Computed values

DFT (PBEsol) gives SnGe<sub>4</sub>Se<sub>5</sub> in Immm (under uniaxial strain of +2% in the [001] direction, other dimensions fixed) an E<sub>strained</sub> − E<sub>unstrained</sub> of 3.044 meV per atom and a longitudinal stress in uniaxial tension (+) or compression (−) of 2.228 GPa.

DFT (r2SCAN) gives Hf<sub>4</sub>ZrTi<sub>3</sub>O<sub>4</sub> in Cm (-1.6% equibiaxial strain in (010)) (remark: doubtful) an E<sub>strained</sub> − E<sub>unstrained</sub> of 9.489 meV per atom.

PET-OMAD-S (machine-learned potential) predicts that MgGa<sub>2</sub>SSe<sub>3</sub> in P1 (+1% uniaxial strain parallel to [001]) has an E<sub>strained</sub> − E<sub>unstrained</sub> of 0.397 meV per atom and a longitudinal stress in uniaxial tension (+) or compression (−) of 0.526 GPa.

BLYP gives AuRhO<sub>2</sub> in R-3m (sheared by +5.4% between the [1-100] and [0001] axes) an E<sub>strained</sub> − E<sub>unstrained</sub> of 3.435 meV per atom and a shear stress of 1.489 GPa.

PET-OMat-S (machine-learned potential) predicts that HfMn<sub>2</sub>As<sub>2</sub> in I4/mmm (-0.5% equibiaxial strain in (110)) has an E<sub>strained</sub> − E<sub>unstrained</sub> of 0.537 meV per atom and an average in-plane stress (σ<sub>xx</sub> + σ<sub>yy</sub>)/2 (tensile > 0) of -1.191 GPa.

PET-OMat-S (machine-learned potential) predicts that Cu<sub>2</sub>As<sub>2</sub>O<sub>7</sub> (copper pyroarsenate) in C2/m (+0.8% uniaxial strain parallel to [001]) has an E<sub>strained</sub> − E<sub>unstrained</sub> of 0.115 meV per atom and a longitudinal stress in uniaxial tension (+) or compression (−) of 0.364 GPa.

DFT (r2SCAN) predicts that SrNb2O6 in P-31m (-0.8% biaxial strain in the (0001) plane) has an E<sub>strained</sub> − E<sub>unstrained</sub> of 1.943 meV per atom and an average in-plane stress (σ<sub>xx</sub> + σ<sub>yy</sub>)/2 (tensile > 0) of -2.519 GPa.

CHGNet 0.3.0+D3(BJ) (machine-learned potential) gives MgMoN2 in P63/mmc (+3% biaxial strain in the (0001) plane) an E<sub>strained</sub> − E<sub>unstrained</sub> of 20.31 meV per atom and an average in-plane stress (σ<sub>xx</sub> + σ<sub>yy</sub>)/2 (tensile > 0) of 11.28 GPa.

MACE-MPA-0+D3(BJ) (machine-learned potential) gives tetradymite-type Bi<sub>2</sub>Te<sub>2</sub>Se in R-3m (+1.5% uniaxial strain parallel to [1-100]) an E<sub>strained</sub> − E<sub>unstrained</sub> of 0.946 meV per atom and a longitudinal stress in uniaxial tension (+) or compression (−) of 0.632 GPa.

MEAM (force field) predicts that Pt3Al in Pm-3m (+2% biaxial strain in the (111) plane, other dimensions held) has an E<sub>strained</sub> − E<sub>unstrained</sub> of 20.42 meV per atom and an average in-plane stress (σ<sub>xx</sub> + σ<sub>yy</sub>)/2 (tensile > 0) of 10.60 GPa.

rigid-ion Morse (force field) predicts that Sr<sub>2</sub>GeO<sub>4</sub> (strontium orthogermanate) in Fddd (+1.6% uniaxial strain parallel to [100]) has an E<sub>strained</sub> − E<sub>unstrained</sub> of 1.181 meV per atom and a longitudinal stress in uniaxial tension (+) or compression (−) of 1.424 GPa.

DFT (r2SCAN) predicts that an isolated sheet of WMoO<sub>6</sub> (biaxial in-plane strain ε = -1%) has an E<sub>strained</sub> − E<sub>unstrained</sub> of 2.886 meV per atom and an avg. in-plane σ<sub>2D</sub> (tension > 0) of -2.387 N/m.

PET-OMAD-S (machine-learned potential) gives Au<sub>4</sub>Cu<sub>3</sub>In in I4/mmm (+2.4% uniaxial strain parallel to [100]) an E<sub>strained</sub> − E<sub>unstrained</sub> of 1.215 meV per atom and a longitudinal stress in uniaxial tension (+) or compression (−) of 1.036 GPa.

PET-OMat-S (machine-learned potential) gives TiMnPdCd in Pmmm (+1.5% equibiaxial strain in (010)) (remark: doubtful: it relaxed to a cell whose proportions differ from the given one's by over 8%) an E<sub>strained</sub> − E<sub>unstrained</sub> of 3.523 meV per atom and an average in-plane stress (σ<sub>xx</sub> + σ<sub>yy</sub>)/2 (tensile > 0) of 2.284 GPa.

SevenNet-l3i5+D3(BJ) (machine-learned potential) gives InGa6As3Sb4 in R3m (-1% biaxial strain in the (0001) plane) an E<sub>strained</sub> − E<sub>unstrained</sub> of 1.530 meV per atom and an average in-plane stress (σ<sub>xx</sub> + σ<sub>yy</sub>)/2 (tensile > 0) of -0.944 GPa.

MACE-MPA-0 (machine-learned potential) gives β-CuCNS in R3m (+1.6% uniaxial strain along [11-20]) an E<sub>strained</sub> − E<sub>unstrained</sub> of 0.335 meV per atom and a longitudinal stress in uniaxial tension (+) or compression (−) of 0.376 GPa.

DFT (r2SCAN) predicts that La<sub>2</sub>Pt<sub>2</sub>SiGe<sub>3</sub> in Amm2 (under uniaxial strain of +3% in the [001] direction, other dimensions fixed) (remark: doubtful) has an E<sub>strained</sub> − E<sub>unstrained</sub> of 9.873 meV per atom.

PET-OMat-S (machine-learned potential) gives Cu<sub>4</sub>ZnCdSn<sub>2</sub>S<sub>8</sub> in C2 (+2% equibiaxial strain in (001)) an E<sub>strained</sub> − E<sub>unstrained</sub> of 5.797 meV per atom and an average in-plane stress (σ<sub>xx</sub> + σ<sub>yy</sub>)/2 (tensile > 0) of 2.208 GPa.

PET-OMAD-S (machine-learned potential) gives scheelite-type hafnium germanate (+2.4% equibiaxial strain in (110)) an E<sub>strained</sub> − E<sub>unstrained</sub> of 12.54 meV per atom and an average in-plane stress (σ<sub>xx</sub> + σ<sub>yy</sub>)/2 (tensile > 0) of 7.970 GPa.

DFT (r2SCAN) gives Cu<sub>2</sub>ZnGeSe<sub>4</sub> (copper zinc germanium selenide) in Pmn2<sub>1</sub> (-0.8% equibiaxial strain in (100)) an E<sub>strained</sub> − E<sub>unstrained</sub> of 1.183 meV per atom and an average in-plane stress (σ<sub>xx</sub> + σ<sub>yy</sub>)/2 (tensile > 0) of -0.970 GPa.

r²SCAN+D3(BJ) predicts that AuCl<sub>3</sub> (gold(III) chloride) in P2<sub>1</sub>/c (+3% equibiaxial strain in (001)) has an E<sub>strained</sub> − E<sub>unstrained</sub> of 1.578 meV per atom and an average in-plane stress (σ<sub>xx</sub> + σ<sub>yy</sub>)/2 (tensile > 0) of 0.393 GPa.

DFT (r2SCAN) predicts that MnNi<sub>5</sub> in P-62m (-1.5% equibiaxial strain in (0001)) (remark: doubtful) has an E<sub>strained</sub> − E<sub>unstrained</sub> of 6.372 meV per atom and an average in-plane stress (σ<sub>xx</sub> + σ<sub>yy</sub>)/2 (tensile > 0) of -6.473 GPa.

PET-OMat-S (machine-learned potential) gives Cu2CdSiS2Se2 in C2 (+1.5% shear strain between [100] and [010]) an E<sub>strained</sub> − E<sub>unstrained</sub> of 0.544 meV per atom and a shear stress of 0.560 GPa.

DFT (r2SCAN) gives CoB in I41/amd (-0.5% biaxial strain in the (001) plane) an E<sub>strained</sub> − E<sub>unstrained</sub> of 0.599 meV per atom and an average in-plane stress (σ<sub>xx</sub> + σ<sub>yy</sub>)/2 (tensile > 0) of -2.568 GPa.

PET-OMat-S (machine-learned potential) predicts that AlMn in P4/mmm (+2.4% equibiaxial strain in (001)) (remark: not the ground state; doubtful: it relaxed to a cell whose proportions differ from the given one's by over 8%) has an E<sub>strained</sub> − E<sub>unstrained</sub> of 11.24 meV per atom and an average in-plane stress (σ<sub>xx</sub> + σ<sub>yy</sub>)/2 (tensile > 0) of 5.265 GPa.

DFT (r2SCAN) gives Cd<sub>3</sub>STe<sub>2</sub> in Imm2 (-2% equibiaxial strain in (001)) an E<sub>strained</sub> − E<sub>unstrained</sub> of 3.773 meV per atom and an average in-plane stress (σ<sub>xx</sub> + σ<sub>yy</sub>)/2 (tensile > 0) of -0.894 GPa.

DFT (PBEsol) gives spinel magnesium scandium sulfide (+1.5% uniaxial strain parallel to [001]) an E<sub>strained</sub> − E<sub>unstrained</sub> of 0.611 meV per atom and a longitudinal stress in uniaxial tension (+) or compression (−) of 0.673 GPa.

MACE-MPA-0 (machine-learned potential) predicts that Ir<sub>3</sub>Co in I4/mmm (-2% uniaxial strain parallel to [001]) has an E<sub>strained</sub> − E<sub>unstrained</sub> of 7.248 meV per atom and a longitudinal stress in uniaxial tension (+) or compression (−) of -8.493 GPa.

PET-OMat-S (machine-learned potential) gives MnAg<sub>2</sub> in C2/m (+1.5% equibiaxial strain in (010)) an E<sub>strained</sub> − E<sub>unstrained</sub> of 1.555 meV per atom and an average in-plane stress (σ<sub>xx</sub> + σ<sub>yy</sub>)/2 (tensile > 0) of 0.961 GPa.

MACE-MPA-0 (machine-learned potential) gives YScTaNbO<sub>8</sub> in P2 (+2% uniaxial strain parallel to [100]) an E<sub>strained</sub> − E<sub>unstrained</sub> of 2.397 meV per atom and a longitudinal stress in uniaxial tension (+) or compression (−) of 3.148 GPa.

PET-OMat-S (machine-learned potential) gives MoCoNi2Si5 in Imm2 (+2% biaxial strain in the (100) plane, other dimensions held) an E<sub>strained</sub> − E<sub>unstrained</sub> of 11.37 meV per atom and an average in-plane stress (σ<sub>xx</sub> + σ<sub>yy</sub>)/2 (tensile > 0) of 6.431 GPa.

SevenNet-0 (machine-learned potential) gives Sc4TeS2 in Cmcm (+1.5% biaxial strain in the (010) plane, other dimensions held) an E<sub>strained</sub> − E<sub>unstrained</sub> of 4.981 meV per atom and an average in-plane stress (σ<sub>xx</sub> + σ<sub>yy</sub>)/2 (tensile > 0) of 2.528 GPa.